Pt$_4$AlGe$_3$ (Pm)
functional: r2SCAN meta-GGA
shear elastic modulus: 68 GPa
modulus of elasticity in tension: 179 GPa

Sc$_5$Mg$_{12}$Al (P31m)
functional: r2SCAN meta-GGA
shear elastic modulus: 21 GPa
modulus of elasticity in tension: 55 GPa